Pd5AgSe (P4/mmm)
functional: r²SCAN+rVV10
spin polarisation of the current, negative for the minority spin: 0.0 %
root-mean-square Fermi velocity: 6.03 10⁵ m/s
lowest plasma frequency of any direction: 4.24 eV
resistivity times mean free path: 14.4 10⁻¹⁶ Ω m²
resistivity times mean free path, along the best axis: 10.4 10⁻¹⁶ Ω m²
resistivity times mean free path, along the worst axis: 17.8 10⁻¹⁶ Ω m²

ZrCoAl (Cmcm)
functional: DFT (PBE)
spin polarisation of the current, negative for the minority spin: 0.0 %

Mg2Pt3Al (P4/mmm)
functional: DFT (r2SCAN)
spin polarisation of the current, negative for the minority spin: 0.0 %

Y4ScGaGe2 (Cmcm)
functional: DFT (r2SCAN)
spin polarisation of the current, negative for the minority spin: 0.0 %
lowest plasma frequency of any direction: 0.93 eV
highest plasma frequency of any direction: 1.05 eV
resistivity times mean free path: 78.4 10⁻¹⁶ Ω m²
resistivity times mean free path, along the best axis: 70.0 10⁻¹⁶ Ω m²
resistivity times mean free path, along the worst axis: 91.9 10⁻¹⁶ Ω m²

Sc2HfNi2Ge3 (Cmcm)
functional: DFT (r2SCAN)
spin polarisation of the current, negative for the minority spin: 0.0 %
lowest plasma frequency of any direction: 2.72 eV
highest plasma frequency of any direction: 2.90 eV
resistivity times mean free path: 19.1 10⁻¹⁶ Ω m²
resistivity times mean free path, along the best axis: 16.3 10⁻¹⁶ Ω m²
resistivity times mean free path, along the worst axis: 22.2 10⁻¹⁶ Ω m²

Ag2GaAl2 (I4/mmm)
functional: r²SCAN+rVV10
spin polarisation of the current, negative for the minority spin: 0.0 %
root-mean-square Fermi velocity: 12.46 10⁵ m/s
lowest plasma frequency of any direction: 7.40 eV
resistivity times mean free path: 8.0 10⁻¹⁶ Ω m²
resistivity times mean free path, along the best axis: 7.0 10⁻¹⁶ Ω m²
resistivity times mean free path, along the worst axis: 11.2 10⁻¹⁶ Ω m²

Ta2Te (P4/nmm)
functional: DFT (r2SCAN)
spin polarisation of the current, negative for the minority spin: 0.0 %
lowest plasma frequency of any direction: 1.53 eV
highest plasma frequency of any direction: 2.57 eV
resistivity times mean free path: 25.9 10⁻¹⁶ Ω m²
resistivity times mean free path, along the best axis: 21.7 10⁻¹⁶ Ω m²
resistivity times mean free path, along the worst axis: 42.0 10⁻¹⁶ Ω m²

LaTe5 (P4/nmm)
functional: r²SCAN+rVV10
spin polarisation of the current, negative for the minority spin: 0.0 %
root-mean-square Fermi velocity: 11.06 10⁵ m/s
lowest plasma frequency of any direction: 0.53 eV
resistivity times mean free path: 14.7 10⁻¹⁶ Ω m²
resistivity times mean free path, along the best axis: 9.8 10⁻¹⁶ Ω m²
highest plasma frequency of any direction: 8.32 eV

KSr2Ni3N3 (Pmmm)
functional: DFT (r2SCAN)
spin polarisation of the current, negative for the minority spin: 0.0 %
difference between the highest and the lowest plasma frequency: 7.12 eV

PaPtP (P6_3/mmc)
functional: DFT (PBEsol)
spin polarisation of the current, negative for the minority spin: 0.0 %

BaIrN (P4/mmm)
functional: PBE+D3
spin polarisation of the current, negative for the minority spin: 0.0 %
difference between the highest and the lowest plasma frequency: 6.92 eV

Y5Pt3 (P4/ncc)
functional: DFT (r2SCAN)
spin polarisation of the current, negative for the minority spin: 20 %
lowest plasma frequency of any direction: 1.87 eV
highest plasma frequency of any direction: 2.58 eV
resistivity times mean free path: 29.0 10⁻¹⁶ Ω m²
resistivity times mean free path, along the best axis: 21.4 10⁻¹⁶ Ω m²
resistivity times mean free path, along the worst axis: 35.3 10⁻¹⁶ Ω m²

Ca3Ga5 (Cmcm)
functional: DFT (r2SCAN)
spin polarisation of the current, negative for the minority spin: 0.0 %
lowest plasma frequency of any direction: 2.02 eV
highest plasma frequency of any direction: 3.87 eV
resistivity times mean free path: 33.0 10⁻¹⁶ Ω m²
resistivity times mean free path, along the best axis: 18.9 10⁻¹⁶ Ω m²
resistivity times mean free path, along the worst axis: 64.3 10⁻¹⁶ Ω m²

YPtIn (P-62m)
functional: DFT (r2SCAN)
spin polarisation of the current, negative for the minority spin: 0.0 %
lowest plasma frequency of any direction: 3.15 eV
highest plasma frequency of any direction: 5.01 eV
resistivity times mean free path: 15.4 10⁻¹⁶ Ω m²
resistivity times mean free path, along the best axis: 9.4 10⁻¹⁶ Ω m²
resistivity times mean free path, along the worst axis: 22.6 10⁻¹⁶ Ω m²

cubic rhenium trioxide
functional: DFT (r2SCAN)
spin polarisation of the current, negative for the minority spin: 0.0 %

D022 TaAl3 (I4/mmm)
functional: DFT (r2SCAN)
spin polarisation of the current, negative for the minority spin: 0.0 %

Nb5B8F2 (P-3m1)
functional: DFT (r2SCAN)
spin polarisation of the current, negative for the minority spin: 0.0 %

Zr6NiBi2 (P-62m)
functional: DFT (r2SCAN)
spin polarisation of the current, negative for the minority spin: 0.0 %
lowest plasma frequency of any direction: 1.66 eV
highest plasma frequency of any direction: 4.71 eV
resistivity times mean free path: 18.2 10⁻¹⁶ Ω m²
resistivity times mean free path, along the best axis: 7.7 10⁻¹⁶ Ω m²
resistivity times mean free path, along the worst axis: 56.9 10⁻¹⁶ Ω m²

Y8C6I9 (C2/m)
functional: r²SCAN+rVV10
spin polarisation of the current, negative for the minority spin: 0.0 %
root-mean-square Fermi velocity: 2.78 10⁵ m/s
lowest plasma frequency of any direction: 0.25 eV
resistivity times mean free path: 143.0 10⁻¹⁶ Ω m²
resistivity times mean free path, along the best axis: 52.4 10⁻¹⁶ Ω m²
highest plasma frequency: 1.75 eV

MgHfBi (P4/nmm)
functional: DFT (r2SCAN)
spin polarisation of the current, negative for the minority spin: 0.0 %
lowest plasma frequency of any direction: 0.27 eV
highest plasma frequency of any direction: 4.48 eV
resistivity times mean free path: 23.9 10⁻¹⁶ Ω m²
resistivity times mean free path, along the best axis: 16.0 10⁻¹⁶ Ω m²
root-mean-square Fermi velocity: 6.23 10⁵ m/s

YAuAl (Pnma)
functional: DFT (r2SCAN)
spin polarisation of the current, negative for the minority spin: 0.0 %
lowest plasma frequency of any direction: 2.80 eV
highest plasma frequency of any direction: 4.52 eV
resistivity times mean free path: 18.4 10⁻¹⁶ Ω m²
resistivity times mean free path, along the best axis: 11.3 10⁻¹⁶ Ω m²
resistivity times mean free path, along the worst axis: 28.2 10⁻¹⁶ Ω m²

BaAu2 (P6/mmm)
functional: r²SCAN+rVV10
spin polarisation of the current, negative for the minority spin: 0.0 %
root-mean-square Fermi velocity: 8.43 10⁵ m/s
lowest plasma frequency of any direction: 3.21 eV
resistivity times mean free path: 24.5 10⁻¹⁶ Ω m²
resistivity times mean free path, along the best axis: 20.8 10⁻¹⁶ Ω m²
resistivity times mean free path, along the worst axis: 37.9 10⁻¹⁶ Ω m²

NdRh3B2 (P6/mmm)
functional: r²SCAN+rVV10
spin polarisation of the current, negative for the minority spin: 0.0 %
root-mean-square Fermi velocity: 5.28 10⁵ m/s
lowest plasma frequency of any direction: 3.20 eV
resistivity times mean free path: 11.7 10⁻¹⁶ Ω m²
resistivity times mean free path, along the best axis: 5.7 10⁻¹⁶ Ω m²
resistivity times mean free path, along the worst axis: 24.5 10⁻¹⁶ Ω m²

Ni2Bi6I3 (Imm2)
functional: r²SCAN+rVV10
spin polarisation of the current, negative for the minority spin: 0.0 %
root-mean-square Fermi velocity: 3.95 10⁵ m/s
lowest plasma frequency of any direction: 1.69 eV
resistivity times mean free path: 36.5 10⁻¹⁶ Ω m²
resistivity times mean free path, along the best axis: 25.1 10⁻¹⁶ Ω m²
resistivity times mean free path, along the worst axis: 65.5 10⁻¹⁶ Ω m²

Ba4HgSn6 (P-6m2)
functional: r²SCAN+rVV10
spin polarisation of the current, negative for the minority spin: 0.0 %
ratio of the highest to the middle plasma frequency: 3.0

AgAl4 (P6_3/mmc)
functional: r²SCAN+rVV10
spin polarisation of the current, negative for the minority spin: 0.0 %
root-mean-square Fermi velocity: 11.26 10⁵ m/s
lowest plasma frequency of any direction: 7.55 eV
resistivity times mean free path: 9.4 10⁻¹⁶ Ω m²
resistivity times mean free path, along the best axis: 8.3 10⁻¹⁶ Ω m²
resistivity times mean free path, along the worst axis: 10.1 10⁻¹⁶ Ω m²

NaHf3N4 (R-3m)
functional: DFT (r2SCAN)
spin polarisation of the current, negative for the minority spin: 0.0 %

NiTa2S5 (Cmcm)
functional: r²SCAN+rVV10
spin polarisation of the current, negative for the minority spin: 0.0 %
root-mean-square Fermi velocity: 1.69 10⁵ m/s
lowest plasma frequency of any direction: 0.11 eV
resistivity times mean free path: 250.5 10⁻¹⁶ Ω m²
resistivity times mean free path, along the best axis: 101.4 10⁻¹⁶ Ω m²
highest plasma frequency: 0.98 eV

NiPd2Te6 (P-31m)
functional: r²SCAN+rVV10
spin polarisation of the current, negative for the minority spin: 0.0 %
root-mean-square Fermi velocity: 5.89 10⁵ m/s
lowest plasma frequency of any direction: 4.16 eV
resistivity times mean free path: 17.7 10⁻¹⁶ Ω m²
resistivity times mean free path, along the best axis: 17.6 10⁻¹⁶ Ω m²
resistivity times mean free path, along the worst axis: 17.8 10⁻¹⁶ Ω m²

CoCuBe2 (P4/mmm)
functional: DFT (r2SCAN)
spin polarisation of the current, negative for the minority spin: 0.0 %

Fe3Ru4Ge (Im-3m)
functional: DFT (r2SCAN)
spin polarisation of the current, negative for the minority spin: 0.0 %
lowest plasma frequency of any direction: 3.83 eV
highest plasma frequency of any direction: 3.83 eV
resistivity times mean free path: 11.6 10⁻¹⁶ Ω m²
resistivity times mean free path, along the best axis: 11.6 10⁻¹⁶ Ω m²
resistivity times mean free path, along the worst axis: 11.6 10⁻¹⁶ Ω m²

La2Au2Cd (P4/mbm)
functional: r²SCAN+rVV10
spin polarisation of the current, negative for the minority spin: 0.0 %
root-mean-square Fermi velocity: 4.40 10⁵ m/s
lowest plasma frequency of any direction: 3.79 eV
resistivity times mean free path: 15.3 10⁻¹⁶ Ω m²
resistivity times mean free path, along the best axis: 14.0 10⁻¹⁶ Ω m²
resistivity times mean free path, along the worst axis: 16.0 10⁻¹⁶ Ω m²